DFT results

Cs2SnF4 (I4mm) by HSE06 => calculated direct band gap 4.63 eV
CaSrSiSe2S2 (Pnma) by r2SCAN => ρ 3.15 g/cc, E_hull (compound itself excluded from the hull) 20 meV/atom, cohesive energy 4.46 eV/atom
AlCuTeSe (I2_12_12_1) by HSE06 => calculated energy gap 1.84 eV
Bi2LuO4I (P4/mmm) by HSE06 => calculated energy gap 2.22 eV
PtRb6Te (Amm2) by rev-vdW-DF2 => heat of formation -0.33 eV/atom
Si: silicon with 2 Na and 1 H added, and 1 Si removed, in charge state −1, structure cd41a6 by r2SCAN => energy relative to the starting structure 0.30 eV
PdNiHo2Sb2 (P-4m2), no spin by r2SCAN => heat of formation -0.97 eV/atom
MgO: MgO with 2 B, 1 C and 1 O added, and 2 Mg removed, in charge state +1, structure 4b6a49 by our DFT code (PBEsol) => energy relative to the starting structure -0.66 eV
AcAsO3 (P2_1/m) by r2SCAN => calculated energy gap 3.49 eV
CuYCaBr6 (C2) by r2SCAN+rVV10 => heat of formation -1.75 eV/atom
Cu8Ca4H (Pm), no spin by r2SCAN => calculated energy gap 0.00 eV
CuGaSe2:Zn ([Zn] = 10^20.7 cm⁻³, growth temperature 950 °C, anion share 0.85, Cu share 1) by our DFT code (r2SCAN) => acceptor energy level 0.0408 eV, common logarithm of the solubility per cubic centimeter 21.29, supersaturation Δμ -0.168 eV
Ti3P-type Ta3Si by r2SCAN => heat of formation -0.48 eV/atom; vs experiment: formation enthalpy = -154 kJ/mol (298 K)
SiC: 4H-SiC with 1 C, 1 N and 1 O added, and 2 Si removed, structure 4d6391 by r2SCAN => energy relative to the starting structure -0.64 eV
H2N–Si–NH–Si–Br dimers at +1.5% strain by VASP (PBE, initial state) => 2p core-level shift (CLS) of the right-hand silicon atom 0.89 eV
KPb2Cl5 (potassium lead chloride) (I4/mcm) by HSE06 => calculated energy gap 4.65 eV; vs experiment: KPb2Cl5 (monoclinic, P21/c): band gap = 4.79 eV